{"formula": "HfO2", "sg": "#137", "case": "rhodium replacing hafnium", "xc": "DFT-HSE06", "zero phonon line (electron capture at charge 0) [eV]": 3.81, "relaxation energy (electron capture at charge 0) [eV]": 1.02, "mean phonon energy (electron capture at charge 0) [meV]": 78, "classical barrier to nonradiative capture (electron capture at charge 0) [eV]": 1.90, "emission peak if radiative (electron capture at charge 0) [eV]": 2.79, "emission width at 300 K (electron capture at charge 0) [eV]": 0.70}
{"formula": "ordered In0.25Al0.75P", "sg": "#215", "case": "iron in an interstitial position, alloy with ordered site occupancies", "xc": "r²SCAN with HSE06 band edges", "remark": "a lower state may be missing", "zero phonon line (electron capture at charge +2) [eV]": 1.65, "relaxation energy (electron capture at charge +2) [eV]": 0.15, "mean phonon energy (electron capture at charge +2) [meV]": 39, "lower bound on the Huang Rhys factor (electron capture at charge +2)": 3.8, "classical barrier to nonradiative capture (electron capture at charge +2) [eV]": 3.78, "emission width at 300 K (electron capture at charge +2) [eV]": 0.22}
{"formula": "rhombohedral YOF", "sg": "#166", "case": "beryllium replacing yttrium", "xc": "r²SCAN with HSE06 band edges", "remark": "this method missed its lab check on levels", "zero phonon line (electron capture at charge 0) [eV]": 5.34, "relaxation energy (electron capture at charge 0) [eV]": 1.62, "mean phonon energy (electron capture at charge 0) [meV]": 49, "lower bound on the Huang Rhys factor (electron capture at charge 0)": 32.8, "classical barrier to nonradiative capture (electron capture at charge 0) [eV]": 2.14, "emission width at 300 K (electron capture at charge 0) [eV]": 0.77}
{"formula": "c-BAs", "case": "manganese replacing boron", "xc": "r²SCAN with HSE06 band edges", "remark": "this method missed its lab check on levels", "zero phonon line (hole capture at charge -1) [eV]": 0.96, "relaxation energy (hole capture at charge -1) [eV]": 0.10, "mean phonon energy (hole capture at charge -1) [meV]": 67, "lower bound on the Huang Rhys factor (hole capture at charge -1)": 1.5, "classical barrier to nonradiative capture (hole capture at charge -1) [eV]": 1.85, "emission width at 300 K (hole capture at charge -1) [eV]": 0.21}
{"formula": "Al2MgO4 spinel", "case": "phosphorus replacing oxygen", "xc": "DFT-HSE06", "remark": "not checked against measurements", "zero phonon line (hole capture at charge -1) [eV]": 3.95, "relaxation energy (hole capture at charge -1) [eV]": 1.19, "mean phonon energy (hole capture at charge -1) [meV]": 77, "lower bound on the Huang Rhys factor (hole capture at charge -1)": 15.3, "classical barrier to nonradiative capture (hole capture at charge -1) [eV]": 1.61, "emission peak if radiative (hole capture at charge -1) [eV]": 2.76}
{"formula": "2H-MoSe2", "case": "iron replacing molybdenum", "xc": "r²SCAN+rVV10 with HSE06 band edges", "remark": "this method missed its lab check on levels", "zero phonon line (hole capture at charge -1) [eV]": 0.83}
{"formula": "rhombohedral Bi2Se3", "sg": "#166", "case": "germanium replacing selenium, Wyckoff 6c, CN = 3 (Bi), d_avg = 2.85 Å", "xc": "r²SCAN+rVV10 with HSE06 band edges", "remark": "this method missed its lab check on levels", "zero phonon line (hole capture at charge +3) [eV]": 0.44, "relaxation energy (hole capture at charge +3) [eV]": 0.28}
{"formula": "zinc-blende CdTe", "sg": "#216", "case": "ruthenium in an interstitial position", "xc": "DD-RSH-CAM", "remark": "a lower state may be missing; this method missed its lab check on levels", "zero phonon line (electron capture at charge +2) [eV]": 1.54, "relaxation energy (electron capture at charge +2) [eV]": 0.25, "mean phonon energy (electron capture at charge +2) [meV]": 15, "lower bound on the Huang Rhys factor (electron capture at charge +2)": 16.7, "classical barrier to nonradiative capture (electron capture at charge +2) [eV]": 1.70, "emission peak if radiative (electron capture at charge +2) [eV]": 1.29}
{"formula": "ordered Hf0.5Zr0.5O2", "sg": "#65", "case": "cobalt replacing hafnium", "xc": "DFT-HSE06", "remark": "this method missed its lab check on levels", "zero phonon line (electron capture at charge -1) [eV]": 3.54, "relaxation energy (electron capture at charge -1) [eV]": 1.03, "mean phonon energy (electron capture at charge -1) [meV]": 77, "lower bound on the Huang Rhys factor (electron capture at charge -1)": 13.4, "classical barrier to nonradiative capture (electron capture at charge -1) [eV]": 1.52, "emission peak if radiative (electron capture at charge -1) [eV]": 2.51}
{"formula": "cristobalite-like GeSe2", "sg": "I-42d", "case": "Ir on Ge's site", "xc": "DD-RSH-CAM", "zero phonon line (electron capture at charge 0) [eV]": 1.53, "relaxation energy (electron capture at charge 0) [eV]": 0.33, "mean phonon energy (electron capture at charge 0) [meV]": 20, "lower bound on the Huang Rhys factor (electron capture at charge 0)": 16.2, "classical barrier to nonradiative capture (electron capture at charge 0) [eV]": 1.10, "emission peak if radiative (electron capture at charge 0) [eV]": 1.20}
{"formula": "wurtzite BeO", "sg": "#186", "case": "bismuth replacing beryllium", "xc": "DFT-HSE06", "zero phonon line (hole capture at charge 0) [eV]": 6.22, "relaxation energy (hole capture at charge 0) [eV]": 1.40, "mean phonon energy (hole capture at charge 0) [meV]": 90, "lower bound on the Huang Rhys factor (hole capture at charge 0)": 15.5, "classical barrier to nonradiative capture (hole capture at charge 0) [eV]": 4.15, "emission peak if radiative (hole capture at charge 0) [eV]": 4.82}
{"formula": "ordered Sc0.125Al0.875N", "sg": "#8", "case": "niobium replacing scandium, alloy with ordered site occupancies", "xc": "DFT-HSE06", "zero phonon line (hole capture at charge +1) [eV]": 3.04, "relaxation energy (hole capture at charge +1) [eV]": 0.82, "mean phonon energy (hole capture at charge +1) [meV]": 87, "lower bound on the Huang Rhys factor (hole capture at charge +1)": 9.5, "classical barrier to nonradiative capture (hole capture at charge +1) [eV]": 1.50, "emission peak if radiative (hole capture at charge +1) [eV]": 2.22}
{"formula": "MgZn7Se8", "sg": "F-43m", "case": "Sc on Zn's site, an ordered alloy, on the 4b site with 4 Se neighbours at a mean 2.47 Å", "xc": "DD-RSH-CAM", "remark": "this method missed its lab check on levels", "zero phonon line (hole capture at charge 0) [eV]": 2.94, "relaxation energy (hole capture at charge 0) [eV]": 0.30, "mean phonon energy (hole capture at charge 0) [meV]": 26, "lower bound on the Huang Rhys factor (hole capture at charge 0)": 11.7, "classical barrier to nonradiative capture (hole capture at charge 0) [eV]": 5.79, "emission peak if radiative (hole capture at charge 0) [eV]": 2.64}
{"formula": "ordered ZnSe0.25S0.75", "sg": "#215", "case": "carbon replacing selenium, alloy with ordered site occupancies", "xc": "DD-RSH-CAM", "zero phonon line (hole capture at charge -2) [eV]": 2.34, "relaxation energy (hole capture at charge -2) [eV]": 0.64, "mean phonon energy (hole capture at charge -2) [meV]": 31, "lower bound on the Huang Rhys factor (hole capture at charge -2)": 20.9, "classical barrier to nonradiative capture (hole capture at charge -2) [eV]": 1.12, "emission peak if radiative (hole capture at charge -2) [eV]": 1.70}
{"formula": "Al7BN8", "sg": "#8", "case": "lead replacing boron, alloy with ordered site occupancies", "xc": "r²SCAN with HSE06 band edges", "remark": "a charge may not be stable; this method missed its lab check on levels", "zero phonon line (hole capture at charge 0) [eV]": 2.78, "relaxation energy (hole capture at charge 0) [eV]": 0.77, "mean phonon energy (hole capture at charge 0) [meV]": 74, "lower bound on the Huang Rhys factor (hole capture at charge 0)": 10.3, "classical barrier to nonradiative capture (hole capture at charge 0) [eV]": 1.32, "emission width at 300 K (hole capture at charge 0) [eV]": 0.59}
{"formula": "zinc-blende BP", "sg": "F-43m", "case": "Ir on B's site", "xc": "r²SCAN with HSE06 band edges", "zero phonon line (electron capture at charge +1) [eV]": 0.99}